4H-carborundum, I dopant on a C site, 4H phase, 1×10²⁰ cm⁻³ defects on C h sites, charge state +3, without free-carrier scattering, orientationally averaged by r²SCAN + T-matrix and Boltzmann transport (remark: this method missed its lab check on dopants that give free carriers; the defect's scattering is probably a little low) => phonon thermal conductivity k_ph at 300 K for a Casimir length of 20 nm 23.3 W/(m·K), phonon thermal conductivity k_ph at 300 K for a Casimir length of 100 nm 46.3 W/(m·K), phonon thermal conductivity k_ph at 300 K for a Casimir length of 1000 nm 72.0 W/(m·K)